## atomic hydrogen adsorbed on rhodium (211) with hydrogen preadsorbed at 11.2 atoms/nm², periodic surface cell of 1.78 square nanometres
rev-vdW-DF2 results
shortest H-Rh distance (adsorbate H, surface Rh): 1.72 Å